Simulation summary

* CuS2 (Pa-3), (001) surface, 8.7 Å film: DFT-PBE γ_surf 0.2 J/m²
* zirconium oxide (ZrO2) (C2/m), (100) slab, 6.3 Å slab: DFT (LDA) (remark: doubtful: it includes the strain energy of another functional's geometry) γ_surf 0.8 J/m²; vs expt.: ZrO2 (monoclinic, P21/c): mean surface energy = 1.9 J/m² (surface enthalpy, derived from calorimetric data)
* dititanium carbide (Ti2C) (I41/amd), N_C defect, 1/8 substitution: DFT-PBE density of states within about 0.4 eV of the Fermi energy 0.530 states/eV per atom
* wurtzite aluminum monophosphide (P63mc): DFT-r2SCAN cell volume per atom 21 A^3/atom